Computed values

crystal; space group; theory; atomic volume [Å³ per atom]
monoclinic Li3BC2; C2/m; vdW-DF-cx; 9.6
rhombohedral Si3B3O9N; R32; r²SCAN; 20.7
hexagonal SrAs; P-62m; r2SCAN+rVV10; 30.5
tetragonal Li3PbBi3ZnCl16; P-4; r2SCAN+rVV10; 23.8